Compound  Space group  Theory  Energy above hull [meV/atom]  Cohesive energy [eV/atom]  Density [g/cm³]
RbK2LaF6  R3  DFT-r2SCAN  63  4.68  3.21